Q: What does rev-vdW-DF2 give for the band of the Si-O stretch of OH bonded to Si (mixed with the motion of the slab's own bonds; 3 modes per cell) at the reacting site after the step O-H* + SiMe3(NMe2) → O-SiMe3* + HNMe2 on α-cristobalite SiO₂(101) surface with 4.9 single silanol groups per nm² (1.6 nm² cell) (remark: not checked against measurements; the product may have lower forms)?
A: The IR intensity per cell from the dynamic dipole normal to the surface is 21 km/mol.